Computed values

[GGA-PBEsol] Hf4SbAsP2 in #187 (remark: without LO-TO splitting): ω_max(Γ) = 388 cm-1
[HSE06 hybrid DFT] Cd6HgS5Se2 in #160, neutral Cd vacancy (site 6 of 6), supercell of 42 atoms: computed widest gap in the density of states around EF = 1.003 eV, computed E_LUMO − E_HOMO = 0.000 eV
[GGA-PBEsol] LiMgPtSb in #216: electronic DOS in a window of about ±0.4 eV centered on the Fermi energy = 0.152 states/eV per atom
[HSE06 hybrid DFT] CrAg3S4 in #121: electronic DOS in a window of about ±0.4 eV centered on the Fermi energy = 0.335 states/eV per atom, spin polarization near the Fermi level = 73.82 %, maximum atom-resolved spin moment = 1.975 μ_B